## Mn3Sn (P6_3/mmc, No. 194), Cd substitutional on Sn, site fraction 1/6
TM results
density of states within about 0.4 eV of the Fermi energy: 1.039 states/eV per atom
spin polarisation near the Fermi level: 19.72 %
total spin moment per cell: 30.75 μB
maximum atom-resolved spin moment: 1.753 μB

## Hf4C2AsS (P-6m2, No. 187), Bi substitutional on As, site fraction 1/4
OFR2 results
density of states within about 0.4 eV of the Fermi energy: 0.327 states/eV per atom

## MoIr2Co (Amm2)
HSE03 results
density of states within about 0.4 eV of the Fermi energy: 0.444 states/eV per atom
spin polarisation near the Fermi level: 20.27 %
maximum atom-resolved spin moment: 2.061 μB

## In5Te6 (C2/m, No. 12), neutral Te vacancy (site 2 of 2), supercell size: 33 atoms
r2SCAN+SOC results
density of states within about 0.4 eV of the Fermi energy: 0.282 states/eV per atom

## Fe4AlSi3 (P4/mmm, No. 123), Zn substitutional on Al, site fraction 1/4
LDA results
density of states within about 0.4 eV of the Fermi energy: 0.590 states/eV per atom

## Bi2Te3-type indium(III) telluride (R-3m, No. 166), Cd substitutional on In, site fraction 1/14
rVV10 results
density of states within about 0.4 eV of the Fermi energy: 0.438 states/eV per atom

## Ca3WN3 (P63/m), P substituting for N, 1 in 12
HSE06 results
density of states within about 0.4 eV of the Fermi energy: 0.209 states/eV per atom

## NbMoS3Se (Cm, No. 8)
HSE06+D3(BJ) results
density of states within about 0.4 eV of the Fermi energy: 0.219 states/eV per atom
spin polarisation near the Fermi level: 7.07 %
maximum atom-resolved spin moment: 0.364 μB

## Ta2Co3Si (P63/mmc), Ga substituting for Si, 1 in 6
r2SCAN+SOC results
density of states within about 0.4 eV of the Fermi energy: 0.941 states/eV per atom

## Ca2ScPt7P3 (I-4m2, No. 119)
OFR2 results
density of states within about 0.4 eV of the Fermi energy: 0.321 states/eV per atom

## TaRuSi (P2_1/m, No. 11)
r2SCAN results
density of states within about 0.4 eV of the Fermi energy: 0.583 states/eV per atom

## CdSn7O8 (Pmm2, No. 25), neutral interstitial H atom, supercell size: 32 atoms
HSE06 results
density of states within about 0.4 eV of the Fermi energy: 0.067 states/eV per atom

## ZrTaSi (P4/nmm, No. 129), neutral Zr vacancy, supercell size: 24 atoms
r2SCAN results
density of states within about 0.4 eV of the Fermi energy: 0.545 states/eV per atom

## VCrMnSi (F-43m, No. 216)
PBEsol results
density of states within about 0.4 eV of the Fermi energy: 0.802 states/eV per atom
spin polarisation near the Fermi level: -39.04 %
maximum atom-resolved spin moment: 1.125 μB

## NbRh2Al3 (P4/mmm), Sn substituting for Al (8-fold site), 1 in 12
HSE06 results
density of states within about 0.4 eV of the Fermi energy: 0.332 states/eV per atom

## Zr4TiCrN6 (P3m1, No. 156)
PBEsol results
density of states within about 0.4 eV of the Fermi energy: 0.323 states/eV per atom
spin polarisation near the Fermi level: -10.14 %
maximum atom-resolved spin moment: 1.883 μB

## SnSbTe3 (P21/m), P substituting for Sb, 1 in 8
rVV10 results
density of states within about 0.4 eV of the Fermi energy: 0.482 states/eV per atom

## copper germanium telluride (Cu2GeTe3) (Cm, No. 8), Pd substitutional on Cu, site fraction 1/10
PBEsol results
density of states within about 0.4 eV of the Fermi energy: 0.284 states/eV per atom

## Mg7Sn (I4/mmm, No. 139)
r2SCAN results
density of states within about 0.4 eV of the Fermi energy: 0.367 states/eV per atom

## Sc2Ru12P7 (P-6, No. 174), neutral P vacancy (5-fold site), supercell size: 42 atoms
PBEsol results
density of states within about 0.4 eV of the Fermi energy: 0.628 states/eV per atom

## RuRh4Al5 (P4/mmm, No. 123)
r2SCAN results
density of states within about 0.4 eV of the Fermi energy: 0.248 states/eV per atom

## Hf3Ti9Ga4N2 (Fmmm, No. 69)
PBEsol results
density of states within about 0.4 eV of the Fermi energy: 1.021 states/eV per atom
Ti6Ga2N–Hf6Ga2N mixing energy (P4/mmm endmembers as reference): 14.71 meV/atom

## La4Ni3CO7 (C2, No. 5), middle impurity pair
LDA results
density of states within about 0.4 eV of the Fermi energy: 0.499 states/eV per atom
total spin moment per cell: 0.000 μB
maximum atom-resolved spin moment: 0.000 μB

## HfZr4Co5 (P4/mmm, No. 123), Sc substitutional on Zr (site 1 of 2), site fraction 1/16
r2SCAN results
density of states within about 0.4 eV of the Fermi energy: 0.540 states/eV per atom
spin polarisation near the Fermi level: 58.62 %